Simulation summary

formula & case & theory & remark & result \\
\hline
W vacancy (V_W) close to the interface between h-BN and the underlying monolayer WSe2 & 3.2 Å into the 2D WSe2 monolayer from interface 2, 6 Se nearest neighbours & HISS & one site in one model; includes a wider rearrangement of the stack; the carrier is trapped on other atoms nearby; not converged with the cell's size; the same calculation in HSE06 missed its lab check & defect level (0/-1) above the valence band edge of monolayer WSe2 0.56 eV; defect level (-1/-2) above the valence band edge of monolayer WSe2 1.20 eV \\
Se vacancy with added 2 F near the interface of amorphous Al2O3 on monolayer WSe2 & at a depth of 1.6 Å in single-layer WSe2 from interface 1 & TASK & one site in one model; one charge is only metastable; the passivant doesn't stay bonded at the defect; includes a wider rearrangement of the stack; the same calculation in HSE06 missed its lab check & defect level (-1/-2) above the valence band edge of monolayer WSe2 1.58 eV; defect level (-1/-3) above the valence band edge of monolayer WSe2 1.54 eV \\
W on Hf's site near the interface of amorphous HfO2 on monolayer WSe2 & 1.8 Å into the amorphous HfO2 from interface 1, at a site bonded to 5 O & TASK & one site in one model; includes a wider rearrangement of the stack; the same calculation in HSE06 missed its lab check & defect level (+2/+1) above the valence band edge of monolayer WSe2 0.60 eV \\